DFT results

crystal, symmetry, functional, remark, result, experiment
intermetallic HoAu₃, "Pmmn, orthorhombic", r2SCAN+D3, -, formation energy -0.79 eV per atom, -
PbCl2-type ThS₂, -, r2SCAN0, -, calculated least direct gap 2.75 eV, -
intermetallic Sc₅Ga₃, "P6₃/mcm, hexagonal", r²SCAN, -, cohesive energy 4.17 eV per atom, -
KEuSiS₄, "P2₁, monoclinic", r2SCAN+rVV10, -, spin moment of Eu 6.34 μB, -
cooperite (PtS), -, HSE06+D3, -, lattice constant a 3.448 Å; lattice constant c 6.051 Å, "a = 3.48, c = 6.11 Å (tetragonal, X-ray diffraction)"
Tl₂BiP₂S₇, "C2/c, monoclinic", HSE, -, calculated least direct gap 3.03 eV, -
Ba3V4O13, C2/c, B3LYP, "it relaxed far from the starting structure; of the electrons alone, at long wavelengths", refractive index 1.76; birefringence 0.0419, -
MnP-type CoP, -, PBE0, -, lattice constant a 5.020 Å; lattice constant b 3.213 Å; lattice constant c 5.484 Å, "a = 5.6 Å (oP8, on the paper's own axes)"